Simulation summary

At the HSE06 hybrid DFT level, Al substituting for Pd (4-fold site) in Pd2Si (P31m) (1 in 18) (remark: doubtful: it includes the strain energy of another functional's geometry) shows a substitution energy of 1.43 eV. According to HSE06 hybrid DFT, Sn replacing Sb in ordered AlAs0.5Sb0.5 (R-3m) (1 out of 13) has a substitution energy of 0.29 eV. At the optB88-vdW level, N replacing S (site 1 of 2) in Nb2S (C2/m) (1 out of 12) (remark: doubtful: it includes the strain energy of another functional's geometry) shows a substitution energy of 1.19 eV. At the HSE06 hybrid DFT level, Cd replacing Au (10-fold site) in PdAu6 (P4/mmm) (1 out of 24) shows a substitution energy of -0.85 eV.